First-principles data

ordered SnS0.75Se0.25 (Imm2) / rev-vdW-DF2 / mean atomic volume 24.8 Å^3/atom
Ti4PtNi3Si4 (Pm), biaxially strained by -1.2% in the (001) plane / CHGNet 0.3.0 (machine-learned potential) / strain energy 1.252 meV atom⁻¹ / average of the two in-plane principal stresses (tension taken as positive) -1.265 GPa